First-principles data

1. Ga₂TeS₄ [I4/m], calculated at 300 K: r2SCAN+rVV10 lattice thermal conductivity 6.5 W/(m K), isotopically pure lattice thermal conductivity 6.6 W/(m K), lattice thermal conductivity in 100 nm grains 3.7 W/(m K), lattice thermal diffusivity 4.0 mm²/s, isochoric heat capacity 1.63 MJ/(m³ K), heat capacity weighted anharmonic linewidth percent of frequency 1.7
2. Rh2O3(II)-type gallium sesquioxide, calculated at 600 K: r2SCAN lattice thermal conductivity (a) 4.8 W/(m K), lattice thermal conductivity (b) 5.1 W/(m K), lattice thermal conductivity (c) 4.7 W/(m K)
3. Ti₂Se₃ [R-3]: r2SCAN formation energy -1.35 eV/atom
4. Rh2(SO4)3 [R-3], holes: HSE06 + SOC (remark: The holes are so heavy that they may hop rather than move in bands, which the calculation assumes) Seebeck coefficient at 300 K (doping 1e+18 per cm³) 768 μV/K, Seebeck coefficient at 300 K (doping 1e+19 per cm³) 569 μV/K, Seebeck coefficient at 300 K (doping 1e+20 per cm³) 371 μV/K, Seebeck coefficient at 300 K (doping 1e+21 per cm³) 171 μV/K
5. LiSr₃TaO₆ [R-3c]: r2SCAN rms displacement at 298 K (O, c) 0.111 Å, rms displacement at 298 K (O, perpendicular to c) 0.104 Å
6. Cu₃VTe₃Se [R3m]: r2SCAN (remark: without LO-TO splitting) highest zone-center phonon 329 cm-1
7. L12 titanium trialuminide, calculated at 300 K: r2SCAN (remark: metallic, and in good metals electrons carry most of the heat; the lattice part leaves out scattering by electrons, so may be too high) electronic thermal conductivity by Wiedemann Franz at 300 K 68 W/(m K), lattice thermal conductivity 29 W/(m K), isotopically pure lattice thermal conductivity 31 W/(m K), lattice thermal conductivity in 100 nm grains 22 W/(m K), lattice thermal diffusivity 12 mm²/s, isochoric heat capacity 2.34 MJ/(m³ K), heat capacity weighted anharmonic linewidth percent of frequency 0.38 [experiment: TiAl3 (I4/mmm): thermal conductivity = 33.5 W/(m K)]
8. MgHgCd₂S₄ [I-42m], conduction electrons: HSE06 + SOC Seebeck coefficient at 600 K (doping 1e+18 per cm³) -377 μV/K, Seebeck coefficient at 600 K (doping 1e+19 per cm³) -190 μV/K, Seebeck coefficient at 600 K (doping 1e+20 per cm³) -61 μV/K